Computed values

Formula  Space group  Case  Method  Remark  Result
Si/Ti-terminated C54-TiSi2(131) slab with H in a subsurface interstitial position  -  axes chosen so that a < b < c, 1.4 hydrogen atoms per square nanometre, most stable site down to 2.15 Å below the surface  rev-vdW-DF2  -  height of H above the clean surface's top atoms -1.77 Å; distance from H to the nearest Si 1.74 Å; distance from H to the nearest Ti 1.84 Å; Bader charge of H -0.60 e
reaction CH* → C* + H* on Co/Si-terminated CoSi(100) precovered with 15.4 Si per nm²  -  slab cell with a surface area of 1.17 nm²  optB88-vdW//rev-vdW-DF2  not checked against measurements; the surface itself rearranges; the layer rearranges into a higher form than its reference, and a lower one may exist  reaction energy (each species adsorbed separately) 0.59 eV
clean (110) surface of GaSb  -  reaction Ga(C2H5)3(g) → Ga(C2H5)2* + C2H5* (dissociative adsorption; Ga(C2H5)2 goes to the Sb atom and C2H5 to the Ga atom) at two bonded surface atoms (bare Ga and bare Sb), in-plane supercell area 1.58 nm²  rev-vdW-DF2//r2SCAN+rVV10  r2SCAN+rVV10 missed its lab check on barriers  activation barrier (from the adsorbed state) 0.37 eV; transition-state energy (relative to the separated reactants) -0.60 eV; reverse barrier 0.58 eV; overall barrier (largest rise from any state to a later one) 0.37 eV
4H-SiC  P63mc  palladium atom occupying a silicon lattice site (Pd_Si), 4H polytype, charge -2, spin 1, on the hexagonal site of Si, about C3v symmetry, nucleus: Si with 4 C at 1.81 to 1.91 Å, 3.1 Å from the atom with the most spin, mean of 3 alike  r2SCAN on HSE06 geometries  the ground state is unsure  net spin on the atom (in its Voronoi cell) 0.004 electrons
amorphous In-Ga oxide (In:Ga = 2:1)  -  In atom (bonded to 6 O; 3.72 Å from the defect) at an O vacancy (charge +2; the missing O was bonded to 3 In and 1 Ga; nearest metals In at 2.4 Å, Ga at 2.5 Å, In at 2.5 Å, In at 2.6 Å and Ga at 3.3 Å)  HSE06 on r2SCAN geometries  such values missed their lab check, which had only other elements; a learned potential made the glass; includes a lasting rearrangement of the glass  quadrupole coupling C_Q of ¹¹⁵In 281 MHz
Ir  Fm-3m  cleavage through a sheet of Fe on Ir sites in the (111) plane, 3.91 Fe per nm² or 1 per 4 primitive cells of the plane, neutral cell, cut between atomic planes 2.22 Å apart  r2SCAN meta-GGA  -  rigid separation energy (rigidly separated, far apart) 5.214 J/m²
nitrogen on the oxygen site with added hydrogen near the interface of a-SiO2 on a-InGaZnO4  -  at a depth of 6.3 Å in amorphous InGaZnO4 from interface 2  r2SCAN meta-GGA  one site in one model; includes a wider rearrangement of the stack; an unsure charge correction; its depth differs with its charge; the passivant doesn't stay bonded at the defect; not checked against measurements  passivation reaction energy (negative if exothermic) exchanging atoms with H2 molecules (Fermi level at mid-gap of amorphous InGaZnO4) -1.73 eV
wurtzite BeO  P63mc  Au on Be's site  r2SCAN with HSE06 band edges  this method missed its lab check on levels  zero phonon line (electron capture at charge 0) 5.95 eV; relaxation energy (electron capture at charge 0) 1.17 eV; mean phonon energy (electron capture at charge 0) 93 meV; lower bound on the Huang Rhys factor (electron capture at charge 0) 12.6; classical barrier to nonradiative capture (electron capture at charge 0) 4.88 eV; emission width at 300 K (electron capture at charge 0) 0.80 eV
cluster of 6 Sb atoms on bare CoSi2(111) ending in Si-Co-Si  -  most stable configuration found, no reaction with the surface  RPBE  the same calculation in r2SCAN+rVV10 missed its lab check; a larger cell may hold a lower, longer shape  binding energy per atom against isolated adatoms (positive if bound) -0.55 eV; energy to detach one atom as an isolated adatom -1.31 eV; binding energy per atom against free atoms (positive if bound) 2.73 eV; energy to split into adsorbed clusters of 4 and 2 atoms -1.78 eV; energy to split into adsorbed clusters of 3 and 3 atoms -2.44 eV
hydrogen-terminated germanium (111) with one hydrogen atom on every surface atom  -  band of the bend of GeH bonded to three Ge (10 modes per cell) at the reacting site before the step Ge-H* + SiMe3(NMe2) → Ge-SiMe3* + HNMe2, 1.2 nm² per periodic cell  GGA-PBEsol  -  harmonic wavenumber (intensity-weighted mean) 540 cm-1
clean (10-10) surface of GaN  -  C atom (in CH3; bonded to 3 H, and to Ga of the surface; one of 2 alike) of reacted GaMe3 (split into CH3Ga (on Ga and N) and 2 × CH3 (on Ga)), adsorption density 1.01 nm⁻²  PBEsol ΔSCF on r2SCAN+rVV10 geometries  its lab check passed, but had no case like this; other products may be lower  core-level C 1s binding energy (from the vacuum level of the adsorbate-free surface, calibrated to one measured line) 288.50 eV
step CH3CH2OH* → CH3CH2O* + H* on COD-precovered Ru(0001) (1.3 COD/nm²)  -  1.59 nm² cell, cod: 1,5-cyclooctadiene  harmonic transition-state theory on r2SCAN+rVV10//rev-vdW-DF2  the same calculation in rev-vdW-DF2 missed its lab check on clean surfaces' barriers; any barrier to entering the layer is left out  log10 of the reaction probability per collision from the gas (300 °C, if the layer doesn't block it) -0.7
reaction Al(CH3)(Cp)* → Al(Cp)* + CH3* on Al/Cu-terminated θ-CuAl2(101)  -  -  harmonic transition-state theory on RPBE//rev-vdW-DF2  -  log10 of the forward rate constant in s⁻¹ (200 °C) 6.8; log10 of the forward rate constant in s⁻¹ (300 °C) 7.7; log10 of the forward rate constant in s⁻¹ (400 °C) 8.3; log10 of the backward rate constant in s⁻¹ (300 °C, per site at unit coverages) 3.9
amorphous Si3N4 with 4.3 NH2 and 4.3 NH per nm²  -  etch step (*N)2(*NH)Si(NH2) + HF(g) → (*N)(*NH)SiF(NH2) + *NH (HF breaking the Si-N back bond (to *N)), at the Si that starts bonded to N at 1.71, N at 1.71, N at 1.81 and N at 1.85 Å, whose 1.85 Å bond breaks, 1.16 nm² cell  r2SCAN+rVV10  its edge-sharing tetrahedra may be unusually reactive; one patch of a glass that a learned potential made; one site of one small amorphous model; the surface is metastable, as it has a lower form  zero-point correction to the reaction energy (from the separated reactants to the product) 0.14 eV
sandwich of non-crystalline Al2O3 between molybdenum (110) slabs enriched in oxygen by 6.2 atoms per nm²  -  added O atom (bonded to 1 Al at 1.86 Å and 3 Mo at 2.08 to 2.19 Å; 1.1 Å outside the electrode's outer plane) at interstitial O (1.1 Å outside the electrode's outer plane) in a stack  PBEsol ΔSCF on r2SCAN geometries  atoms' shifts narrowly missed their lab check; one small model of the interface; the stack has a lower, rebuilt form; the oxide's binding energies are probably too high  core-level O 1s binding energy (from the Fermi level, calibrated to one measured line) 530.96 eV
alpha-CaF2  -  yttrium-fluorine pair (Y_Ca–F_i), charge 0, atom: F with 3 Ca at 2.26 to 2.41 Å, 1 Y at 2.28 Å and 1 F at 2.41 Å, 2.3 Å from the defect  PBEsol ΔSCF on r2SCAN geometries  such values missed their lab check, which had only other elements  core-level F 1s binding-energy shift (relative to the perfect crystal) 0.35 eV
gas-phase ion-pair formation e⁻ + LaEt2(OH) → LaEt2⁺ + OH⁻ + e⁻  -  -  B2GP-PLYP-D3(BJ)//ωB97X-D3(BJ)  not checked against measurements  thermochemical threshold energy at 0 K 8.26 eV
bare NiSi(010), in the setting Pnma, whose b is the shortest axis  -  recoil ejection of Si from the surface, kick 25° from the outward normal at a random open azimuth to the Si atom, which has 4 Si-Ni and 1 Si-Si bonds to the surface and lies 0.01 Å below the highest atom, 1.13 nm² cell at 0 K, one trajectory after a recoil of 9.137 eV  r2SCAN molecular dynamics  -  kinetic energy of the Si along the normal (at 71.06 fs) 1.15 eV; kinetic energy of the Si along the normal (at 90.51 fs) 0.77 eV; kinetic energy of the Si along the normal (at 113 fs) 0.59 eV
monoclinic ZrO2  P21/c  N on O's site next to Sr on Zr's site, charge +3, at a 3-fold site of O, C1 symmetry, local vibrational mode: the 2nd highest of 2, an asymmetric O-N-O stretch  r2SCAN meta-GGA  its lab check passed, but had no case like this  harmonic wavenumber 1204 cm-1; harmonic wavenumber (¹⁵N in place of ¹⁴N at the defect's N) 1180 cm-1; harmonic wavenumber (¹⁸O in place of ¹⁶O at an O 1.27 Å from the defect's N) 1182 cm-1
gaseous Sb(NHMe)3  -  name: tris(methylamido)antimony  binary-encounter-Bethe (BEB) theory on G0W0 levels//ωB97X-D3(BJ)  not checked against measurements  total electron-impact ionization cross section at 70 eV 22.4 Å²; total electron-impact ionization cross section at 100 eV 21.6 Å²; total electron-impact ionization cross section at 200 eV 16.8 Å²; total electron-impact ionization cross section at 500 eV 9.75 Å²; total electron-impact ionization cross section at 1000 eV 5.87 Å²
CO* on Al/Cu-terminated η2-CuAl(001) (b < c < a)  -  slab cell with a surface area of 1.23 nm²  optB88-vdW//rev-vdW-DF2  not checked against measurements; the surface itself rearranges; a forced packing, past saturation  mean adsorption energy per adsorbate (negative if bound) (13.0 per nm²) -0.54 eV
cubic Y2O3  Ia-3  Ni on Y's site, charge -2, spin 1/2, on the Y site with 6 O at a mean 2.28 Å, about C1 symmetry, nucleus: O with 1 Ni at 2.01 Å and 3 Y at 2.21 to 2.31 Å, 2.01 Å from the atom with the most spin  r2SCAN on HSE06 geometries  in a test radical the isotropic part was over 25% off the all-electron value  isotropic ¹⁷O hyperfine coupling a -0.05 MHz; axial ¹⁷O hyperfine coupling b (A∥ = a + 2b) -4.11 MHz
gaseous Te(OH)(OMe)  -  name: hydroxo(methoxo)tellurium  G0W0@ωB97X-D3(BJ)//ωB97X-D3(BJ)  not checked against measurements  binding energy of occupied level 8 (counted from the highest, with levels of like energy grouped) 16.7 eV; binding energy of occupied level 9 (counted from the highest, with levels of like energy grouped) 20.0 eV; binding energy of occupied level 10 (counted from the highest, with levels of like energy grouped) 22.5 eV; binding energy of occupied level 11 (counted from the highest, with levels of like energy grouped) 31.0 eV
alpha-Al2O3  R-3c  carbon-magnesium pair (C_O–Mg_Al), most stable configuration of each charge state  HSE06 hybrid DFT  its two charges lie on unlike sites or axes; not checked against measurements  transition level above valence band (+1/0) 3.33 eV; pressure coefficient of the transition level's height above the valence band (+1/0) 6 meV/GPa; pressure coefficient of the transition level's depth below the conduction band (+1/0) 45 meV/GPa